Simulation summary

HfAg (P4/nmm)
functional: DFT-r2SCAN
Hf 5d orbital occupancy per atom: 3.1
band center ε_5d − EF of occupied Hf states: -1.81 eV
Ag 4d orbital occupancy per atom: 9.7
band center ε_4d − EF of occupied Ag states: -5.49 eV

CaGeF4 (Amm2)
functional: DFT-r2SCAN
Ge 4s orbital occupancy per atom: 1.8
normalized first moment of the occupied Ge 4s projected density of states about the VBM: -4.13 eV
Ge 4p orbital occupancy per atom: 0.9
normalized first moment of the occupied Ge 4p projected density of states about the VBM: -4.51 eV
F 2p orbital occupancy per atom: 5.7
normalized first moment of the occupied F 2p projected density of states about the VBM: -3.96 eV

Sr2ZnO2Br2 (I4/mmm)
functional: r2SCAN+rVV10
Zn 3d orbital occupancy per atom: 9.9
normalized first moment of the occupied Zn 3d projected density of states about the VBM: -6.19 eV
O 2p orbital occupancy per atom: 5.4
normalized first moment of the occupied O 2p projected density of states about the VBM: -2.95 eV
Br 4p orbital occupancy per atom: 5.7
normalized first moment of the occupied Br 4p projected density of states about the VBM: -3.75 eV

AlVO3 (P21/m)
functional: r2SCAN+U
Al 3p orbital occupancy per atom: 0.7
normalized first moment of the occupied Al 3p projected density of states about the VBM: -5.16 eV
V 3d orbital occupancy per atom: 3.1
normalized first moment of the occupied V 3d projected density of states about the VBM: -2.25 eV
O 2p orbital occupancy per atom: 5.1
normalized first moment of the occupied O 2p projected density of states about the VBM: -4.21 eV

PdPoI2 (P21/m)
functional: r2SCAN+rVV10
Pd 4d orbital occupancy per atom: 9.1
normalized first moment of the occupied Pd 4d projected density of states about the VBM: -3.28 eV
Po 6p orbital occupancy per atom: 3.6
normalized first moment of the occupied Po 6p projected density of states about the VBM: -3.90 eV
I 5p orbital occupancy per atom: 5.2
normalized first moment of the occupied I 5p projected density of states about the VBM: -2.62 eV

CaIr2P2 (P3221)
functional: DFT-r2SCAN
Ir 5d orbital occupancy per atom: 8.0
normalized first moment of the occupied Ir 5d projected density of states about the VBM: -3.71 eV
P 3p orbital occupancy per atom: 3.7
normalized first moment of the occupied P 3p projected density of states about the VBM: -5.03 eV

triclinic La2W2O9
functional: DFT-r2SCAN
La 5d orbital occupancy per atom: 1.0
normalized first moment of the occupied La 5d projected density of states about the VBM: -2.87 eV
La 4f orbital occupancy per atom: 0.2
normalized first moment of the occupied La 4f projected density of states about the VBM: -1.80 eV
W 5d orbital occupancy per atom: 3.0
normalized first moment of the occupied W 5d projected density of states about the VBM: -4.16 eV

KBa3NbO6 (R-3c)
functional: DFT-r2SCAN
K 3p orbital occupancy per atom: 6.0
normalized first moment of the occupied K 3p projected density of states about the VBM: -11.96 eV
Ba 5p orbital occupancy per atom: 5.9
normalized first moment of the occupied Ba 5p projected density of states about the VBM: -10.64 eV
Nb 4d orbital occupancy per atom: 2.6
normalized first moment of the occupied Nb 4d projected density of states about the VBM: -2.70 eV